Calculated properties

A neutral Pt-on-Se antisite (Pt_Se) (site 1 of 4) in SnPt3Se8 in #164 (36-atom cell, from the pure elements) was studied in r2SCAN+D3(BJ)-ATM+SOC (remark: doubtful: it includes the strain energy of another functional's geometry), where its E_form equals 1.19 eV.
A neutral Mo-on-Co antisite in Mo2CoNi in I4/mmm (32-atom cell, from the pure elements) was studied in SevenNet-l3i5 (machine-learned potential), where its E_form equals 0.23 eV.